compound & space group & theory & result \\
\hline
Co2 Te6 V1 & C2/m, #12 & r2SCAN+rVV10 & first-neighbor distance r(Co–Te) 2.54 Å; first-neighbor distance r(V–Te) 2.68 Å \\
C4H12O3Si & P2_1/c, #14 & r2SCAN+rVV10 & first-neighbor distance r(H–O) 0.98 Å; first-neighbor distance r(H–C) 1.09 Å; first-neighbor distance r(Si–C) 1.86 Å \\
In4 La1 Mg3 & P4/mmm, #123 & r²SCAN & first-neighbor distance r(Mg–In) 3.09 Å; first-neighbor distance r(La–In) 3.33 Å \\
Ba3Cu2Zn4 & P-6m2 & r²SCAN & minimum Cu–Cu interatomic distance 2.60 Å; first-neighbor distance r(Cu–Zn) 2.60 Å; minimum Zn–Zn interatomic distance 2.60 Å; first-neighbor distance r(Ba–Cu) 3.36 Å \\